Computed values

Formula; Space group; System; Functional; Result
Bi₂Te; P3̄m1; -; G₀W₀@r2SCAN; "lifetime of electrons at 2 eV by G0W0 8.8 fs; inelastic mean free path of electrons at 2 eV by G0W0 9.6 nm; inelastic mean free path of electrons at 5 eV by G0W0 2.1 nm; lifetime of holes at 2 eV by G0W0 4.9 fs; inelastic mean free path of holes at 2 eV by G0W0 4.9 nm"
K₃InP₂; Ibam; -; r2SCAN+rVV10; bulk modulus 21 GPa
Tl₃InTe₄; I4̄2m; temperature: 600, bands: hse06, doping: 20; Boltzmann transport in two models of scattering (r2SCAN's bands fitted to HSE06's, with spin-orbit coupling); two-signed Seebeck coefficient at 600 K -60 μV/K
(110) Ti₄CO₂ surface; Cmmm; -; r²SCAN; surface energy 2.0 J/m²